Compound, Symmetry, Case, Method, Result
Pd2Ni, -, "(001) slab, roughly 12 Å in thickness, a {110} face of the cubic parent, outermost palladium substituted with platinum", r2SCAN, work function 5.01 eV
Y2O2Cl5, "Cmmm, No. 65", -, rMS-RPBEl, average volume per atom 28.7 Å³/atom